Computed values

Crystal & Case & Theory & Remark & Result \\
\hline
amorphous In-Zn oxide (In:Zn = 2:1) & In atom (bonded to 5 O; 3.97 Å from the defect) at two interstitial H from a split H2 (charge 0; as one H on metal and a hydroxyl; the metals nearest to either H are Zn at 1.8 Å, In at 2.0 Å, Zn at 2.5 Å, In at 2.6 Å and In at 2.6 Å) & r²SCAN & not checked against measurements; a learned potential made the glass; with the core hole its sign may differ & In 1s BE shift (initial state only) vs. mean In BE of the defect-free film -0.18 eV; initial-state contribution to the In 1s binding energy shift, referenced to the same atom with no defect present 0.06 eV \\
amorphous In-Ga-Zn-O (In:Ga:Zn = 3:1:1) & In atom (with a share of the trapped electrons; neighbours O at 2.11, 2.16, 2.20 and 2.21 Å; nearest metal In at 2.71 Å; 2.74 Å from the defect) at interstitial H (charge -1; as a hydroxyl; nearest metals Zn at 2.4 Å, Zn at 2.7 Å, In at 2.7 Å, In at 2.9 Å and In at 2.9 Å) & r²SCAN & not checked against measurements; a learned potential made the glass; metals trap two of the electrons, and in HSE06 such forms are almost never as stable as charge +1; includes a lasting rearrangement of the glass; without the cell's charged background, about 0.2 eV higher per unit of positive charge; with the core hole its sign may differ & In 1s BE shift (initial state only) vs. mean In BE of the defect-free film 0.41 eV; initial-state contribution to the In 1s binding energy shift, referenced to the same atom with no defect present 0.47 eV \\
In$_{2}$O$_{3}$ with an amorphous structure & In atom (bonded to 7 O; 3.89 Å from the defect) at an O vacancy holding one H (charge -1; as H on metal; the missing O was bonded to 3 In; nearest metals In at 1.7 Å, In at 1.9 Å, In at 2.2 Å, In at 3.3 Å and In at 3.7 Å) & r²SCAN & not checked against measurements; a learned potential made the glass; the structure isn't a minimum in HSE06; it may ionize in a larger cell; metals trap two of the electrons, and in HSE06 such forms are almost never as stable as charge +1; without the cell's charged background, about 0.2 eV higher per unit of positive charge; with the core hole its sign may differ & In 1s BE shift (initial state only) vs. mean In BE of the defect-free film 0.26 eV; initial-state contribution to the In 1s binding energy shift, referenced to the same atom with no defect present 0.07 eV \\
amorphous In-Ga oxide (In:Ga = 2:1) & In atom (bonded to 5 O; to 6 O without the defect; 1.80 Å from the defect) at an O vacancy (charge +2; the missing O was bonded to 4 In; nearest metals In at 1.8 Å, In at 2.3 Å, In at 2.5 Å, In at 2.8 Å and Ga at 3.5 Å) & r²SCAN & not checked against measurements; a learned potential made the glass; includes a lasting rearrangement of the glass; without the cell's charged background, about 0.2 eV higher per unit of positive charge; with the core hole its sign may differ & In 1s BE shift (initial state only) vs. mean In BE of the defect-free film 0.77 eV; initial-state contribution to the In 1s binding energy shift, referenced to the same atom with no defect present 0.27 eV \\
amorphous In-Ga-Zn oxide (In:Ga:Zn = 2:3:1) & In atom (bonded to 6 O; 3.84 Å from the defect) at an O vacancy with one H 2.9 Å away (charge -1; as H on metal; the missing O was bonded to 2 In and 2 Ga; the metals nearest to the vacant site are Zn at 0.9 Å, In at 2.2 Å, In at 2.4 Å, Ga at 2.6 Å and Zn at 3.4 Å) & r²SCAN & not checked against measurements; a learned potential made the glass; metals trap two of the electrons, and in HSE06 such forms are almost never as stable as charge +1; without the cell's charged background, about 0.2 eV higher per unit of positive charge; with the core hole its sign may differ & In 1s BE shift (initial state only) vs. mean In BE of the defect-free film -0.14 eV; initial-state contribution to the In 1s binding energy shift, referenced to the same atom with no defect present 0.04 eV \\
amorphous oxide of In and Ga in the atomic ratio 1:2 & In atom (bonded to 6 O; 3.96 Å from the defect) at interstitial H (charge -1; as H on metal; nearest metals Ga at 1.7 Å, In at 1.9 Å, Ga at 3.0 Å, Ga at 3.3 Å and In at 3.3 Å) & r²SCAN & not checked against measurements; a learned potential made the glass; usually not the lowest form at this charge; without the cell's charged background, about 0.2 eV higher per unit of positive charge; with the core hole its sign may differ & In 1s BE shift (initial state only) vs. mean In BE of the defect-free film 0.02 eV; initial-state contribution to the In 1s binding energy shift, referenced to the same atom with no defect present 0.09 eV \\
amorphous In-Ga-Zn-O (In:Ga:Zn = 2:1:2) & In atom (bonded to 4 O and 1 H; to 5 O without the defect; 1.89 Å from the defect) at an O vacancy holding two H (charge +2; as one H on metal and a hydroxyl; the missing O was bonded to 3 In and 1 Zn; nearest metals Zn at 1.9 Å, In at 2.1 Å, In at 2.2 Å, Ga at 3.7 Å and In at 3.8 Å) & r²SCAN & not checked against measurements; a learned potential made the glass; without the cell's charged background, about 0.2 eV higher per unit of positive charge; with the core hole its sign may differ & In 1s BE shift (initial state only) vs. mean In BE of the defect-free film 0.69 eV; initial-state contribution to the In 1s binding energy shift, referenced to the same atom with no defect present 0.46 eV \\
amorphous oxide of In and Ga in the atomic ratio 1:5 & In atom (bonded to 6 O; 3.71 Å from the defect) at interstitial H (charge -1; as H on metal; nearest metals Ga at 1.6 Å, Ga at 1.9 Å, Ga at 2.6 Å, Ga at 2.9 Å and Ga at 3.0 Å) & r²SCAN & not checked against measurements; a learned potential made the glass; usually not the lowest form at this charge; without the cell's charged background, about 0.2 eV higher per unit of positive charge; with the core hole its sign may differ & In 1s BE shift (initial state only) vs. mean In BE of the defect-free film -0.03 eV; initial-state contribution to the In 1s binding energy shift, referenced to the same atom with no defect present -0.09 eV \\
amorphous In-Ga oxide (In:Ga = 1:1) & In atom (bonded to 6 O; 3.06 Å from the defect) at interstitial H (charge -1; as a hydroxyl; nearest metals Ga at 2.6 Å, In at 2.7 Å, In at 2.9 Å, In at 2.9 Å and Ga at 2.9 Å) & r²SCAN & not checked against measurements; a learned potential made the glass; metals trap two of the electrons, and in HSE06 such forms are almost never as stable as charge +1; without the cell's charged background, about 0.2 eV higher per unit of positive charge; with the core hole its sign may differ & In 1s BE shift (initial state only) vs. mean In BE of the defect-free film -0.28 eV; initial-state contribution to the In 1s binding energy shift, referenced to the same atom with no defect present 0.25 eV \\
amorphous In-Ga-Zn-O (In:Ga:Zn = 10:1:1) & In atom (bonded to 6 O; 3.30 Å from the defect) at interstitial H (charge +1; as a hydroxyl; nearest metals In at 2.7 Å, In at 2.7 Å, In at 2.9 Å, Zn at 3.1 Å and In at 3.1 Å) & r²SCAN & not checked against measurements; a learned potential made the glass; without the cell's charged background, about 0.2 eV higher per unit of positive charge; with the core hole its sign may differ & In 1s BE shift (initial state only) vs. mean In BE of the defect-free film -0.32 eV; initial-state contribution to the In 1s binding energy shift, referenced to the same atom with no defect present 0.09 eV \\
amorphous In-Ga-Zn-O (In:Ga:Zn = 2:1:3) & In atom (bonded to 5 O; to 6 O without the defect; 2.44 Å from the defect) at an O vacancy (charge +2; the missing O was bonded to 3 In and 1 Zn; nearest metals In at 2.3 Å, In at 2.3 Å, In at 2.4 Å, Zn at 2.8 Å and Zn at 3.3 Å) & r²SCAN & not checked against measurements; a learned potential made the glass; without the cell's charged background, about 0.2 eV higher per unit of positive charge; with the core hole its sign may differ & In 1s BE shift (initial state only) vs. mean In BE of the defect-free film 0.62 eV; initial-state contribution to the In 1s binding energy shift, referenced to the same atom with no defect present 0.41 eV \\
amorphous InGaZnO4 & In atom (bonded to 6 O; 3.69 Å from the defect) at an O vacancy with one H 2.6 Å away (charge -1; as H on metal; the missing O was bonded to 1 In, 1 Ga and 1 Zn; the metals nearest to the vacant site are In at 1.5 Å, Ga at 1.6 Å, Ga at 2.6 Å, Ga at 3.5 Å and Ga at 3.6 Å) & r²SCAN & not checked against measurements; a learned potential made the glass; the structure isn't a minimum in HSE06; metals trap two of the electrons, and in HSE06 such forms are almost never as stable as charge +1; without the cell's charged background, about 0.2 eV higher per unit of positive charge; with the core hole its sign may differ & In 1s BE shift (initial state only) vs. mean In BE of the defect-free film -0.14 eV; initial-state contribution to the In 1s binding energy shift, referenced to the same atom with no defect present -0.04 eV \\
amorphous oxide of In and Zn in the atomic ratio 1:5 & In atom (bonded to 5 O; 3.17 Å from the defect) at interstitial H (charge -1; as a hydroxyl; nearest metals Zn at 2.4 Å, Zn at 2.5 Å, Zn at 2.7 Å, Zn at 2.8 Å and In at 2.8 Å) & r²SCAN & not checked against measurements; a learned potential made the glass; it may ionize in a larger cell; metals trap two of the electrons, and in HSE06 such forms are almost never as stable as charge +1; includes a lasting rearrangement of the glass; without the cell's charged background, about 0.2 eV higher per unit of positive charge; with the core hole its sign may differ & In 1s BE shift (initial state only) vs. mean In BE of the defect-free film 0.04 eV; initial-state contribution to the In 1s binding energy shift, referenced to the same atom with no defect present 0.12 eV \\
amorphous oxide of In and Zn in the atomic ratio 5:1 & In atom (bonded to 5 O and 1 H; to 6 O without the defect; 1.91 Å from the defect) at an O vacancy holding two H (charge +2; as one H on metal and a hydroxyl; the missing O was bonded to 2 In and 1 Zn; nearest metals Zn at 1.9 Å, In at 2.3 Å, In at 2.5 Å, Zn at 2.7 Å and In at 3.4 Å) & r²SCAN & not checked against measurements; a learned potential made the glass; without the cell's charged background, about 0.2 eV higher per unit of positive charge; with the core hole its sign may differ & In 1s BE shift (initial state only) vs. mean In BE of the defect-free film 0.24 eV; initial-state contribution to the In 1s binding energy shift, referenced to the same atom with no defect present 0.18 eV \\
amorphous In-Ga-Zn-O (In:Ga:Zn = 2:1:1) & In atom (bonded to 5 O; 3.91 Å from the defect) at an O vacancy holding two H (charge +2; as one H on metal and a hydroxyl; the missing O was bonded to 1 In, 2 Ga and 1 Zn; nearest metals Ga at 1.7 Å, Zn at 2.0 Å, In at 2.2 Å, Ga at 2.9 Å and In at 3.8 Å) & r²SCAN & not checked against measurements; a learned potential made the glass; without the cell's charged background, about 0.2 eV higher per unit of positive charge; with the core hole its sign may differ & In 1s BE shift (initial state only) vs. mean In BE of the defect-free film 0.35 eV; initial-state contribution to the In 1s binding energy shift, referenced to the same atom with no defect present -0.05 eV \\
amorphous In-Ga-Zn-O (In:Ga:Zn = 5:1:3) & In atom (bonded to 5 O; 3.67 Å from the defect) at an O vacancy (charge +2; the missing O was bonded to 1 In, 1 Ga and 1 Zn; nearest metals Ga at 1.8 Å, Zn at 2.1 Å, In at 2.4 Å, Zn at 3.3 Å and In at 3.4 Å) & r²SCAN & not checked against measurements; a learned potential made the glass; without the cell's charged background, about 0.2 eV higher per unit of positive charge; with the core hole its sign may differ & In 1s BE shift (initial state only) vs. mean In BE of the defect-free film 0.10 eV; initial-state contribution to the In 1s binding energy shift, referenced to the same atom with no defect present 0.06 eV \\
amorphous In-Ga-Zn-O (In:Ga:Zn = 5:1:6) & In atom (bonded to 6 O; 3.77 Å from the defect) at an O vacancy (charge 0; the missing O was bonded to 1 In and 3 Zn; nearest metals In at 1.8 Å, Zn at 1.9 Å, Zn at 2.1 Å, Zn at 2.7 Å and Zn at 3.7 Å) & r²SCAN & not checked against measurements; a learned potential made the glass; with the core hole its sign may differ & In 1s BE shift (initial state only) vs. mean In BE of the defect-free film -0.05 eV; initial-state contribution to the In 1s binding energy shift, referenced to the same atom with no defect present -0.21 eV \\
amorphous In-Ga-Zn oxide (In:Ga:Zn = 1:3:6) & In atom (neighbours O at 2.06, 2.08, 2.11, 2.12 and 2.23 Å; nearest metal Zn at 3.19 Å), defect-free, quenched sample 5 & r²SCAN & not checked against measurements; a learned potential made the glass & In 1s BE shift (initial state only) vs. mean In BE of the defect-free film -0.05 eV \\
amorphous In-Ga-Zn-O (In:Ga:Zn = 4:2:3) & In atom (bonded to 5 O; 2.71 Å from the defect) at interstitial H (charge +1; as a hydroxyl; nearest metals In at 2.6 Å, In at 2.7 Å, In at 2.8 Å, In at 2.9 Å and Ga at 3.1 Å) & r²SCAN & not checked against measurements; a learned potential made the glass; without the cell's charged background, about 0.2 eV higher per unit of positive charge; with the core hole its sign may differ & In 1s BE shift (initial state only) vs. mean In BE of the defect-free film 0.33 eV; initial-state contribution to the In 1s binding energy shift, referenced to the same atom with no defect present 0.24 eV \\
amorphous In-Ga-Zn-O (In:Ga:Zn = 1:4:1) & In atom (bonded to 6 O; 3.24 Å from the defect) at interstitial H (charge -1; as H on metal; nearest metals Ga at 1.5 Å, Ga at 2.6 Å, Ga at 2.6 Å, In at 2.9 Å and Zn at 3.2 Å) & r²SCAN & not checked against measurements; a learned potential made the glass; usually not the lowest form at this charge; includes a lasting rearrangement of the glass; without the cell's charged background, about 0.2 eV higher per unit of positive charge; with the core hole its sign may differ & In 1s BE shift (initial state only) vs. mean In BE of the defect-free film -0.23 eV; initial-state contribution to the In 1s binding energy shift, referenced to the same atom with no defect present 0.03 eV \\
amorphous In-Ga-Zn-O (In:Ga:Zn = 4:1:1) & In atom (bonded to 6 O; 3.37 Å from the defect) at an O vacancy holding one H (charge -1; as H on metal; the missing O was bonded to 3 In; nearest metals In at 1.4 Å, In at 2.2 Å, In at 2.6 Å, In at 3.6 Å and Ga at 3.8 Å) & r²SCAN & not checked against measurements; a learned potential made the glass; metals trap two of the electrons, and in HSE06 such forms are almost never as stable as charge +1; includes a lasting rearrangement of the glass; without the cell's charged background, about 0.2 eV higher per unit of positive charge; with the core hole its sign may differ & In 1s BE shift (initial state only) vs. mean In BE of the defect-free film -0.47 eV; initial-state contribution to the In 1s binding energy shift, referenced to the same atom with no defect present -0.15 eV \\
amorphous In-Ga-Zn-O (In:Ga:Zn = 3:2:1) & In atom (bonded to 6 O; 3.40 Å from the defect) (the lower in shift of 2 such) at an O vacancy holding one H (charge +1; as H on metal; the missing O was bonded to 2 In and 1 Ga; nearest metals In at 1.9 Å, In at 2.1 Å, Ga at 2.7 Å, Ga at 3.1 Å and Ga at 3.4 Å) & r²SCAN & not checked against measurements; a learned potential made the glass; without the cell's charged background, about 0.2 eV higher per unit of positive charge; with the core hole its sign may differ & In 1s BE shift (initial state only) vs. mean In BE of the defect-free film -0.49 eV; initial-state contribution to the In 1s binding energy shift, referenced to the same atom with no defect present -0.09 eV \\
amorphous oxide of In and Zn in the atomic ratio 1:1 & In atom (bonded to 5 O; 3.60 Å from the defect) at interstitial H (charge -1; as H on metal; nearest metals Zn at 1.6 Å, In at 2.0 Å, In at 2.7 Å, Zn at 2.7 Å and Zn at 2.8 Å) & r²SCAN & not checked against measurements; a learned potential made the glass; usually not the lowest form at this charge; includes a lasting rearrangement of the glass; without the cell's charged background, about 0.2 eV higher per unit of positive charge; with the core hole its sign may differ & In 1s BE shift (initial state only) vs. mean In BE of the defect-free film 0.01 eV; initial-state contribution to the In 1s binding energy shift, referenced to the same atom with no defect present 0.01 eV \\
amorphous oxide of In and Ga in the atomic ratio 3:1 & In atom (bonded to 5 O and 1 H; to 5 O without the defect; 2.09 Å from the defect) at an O vacancy with one H 2.6 Å away (charge -1; as H on metal; the missing O was bonded to 3 In; the metals nearest to the vacant site are In at 1.6 Å, In at 2.2 Å, In at 2.5 Å, In at 2.8 Å and Ga at 3.0 Å) & r²SCAN & not checked against measurements; a learned potential made the glass; it may ionize in a larger cell; metals trap two of the electrons, and in HSE06 such forms are almost never as stable as charge +1; without the cell's charged background, about 0.2 eV higher per unit of positive charge; with the core hole its sign may differ & In 1s BE shift (initial state only) vs. mean In BE of the defect-free film -0.19 eV; initial-state contribution to the In 1s binding energy shift, referenced to the same atom with no defect present -0.03 eV \\
amorphous oxide of In and Zn in the atomic ratio 1:3 & In atom (bonded to 6 O; 3.98 Å from the defect) at an O vacancy (charge 0; the missing O was bonded to 2 In and 2 Zn; nearest metals In at 1.5 Å, In at 2.0 Å, Zn at 2.5 Å, Zn at 2.9 Å and Zn at 3.0 Å) & r²SCAN & not checked against measurements; a learned potential made the glass; includes a lasting rearrangement of the glass; with the core hole its sign may differ & In 1s BE shift (initial state only) vs. mean In BE of the defect-free film 0.39 eV; initial-state contribution to the In 1s binding energy shift, referenced to the same atom with no defect present 0.08 eV \\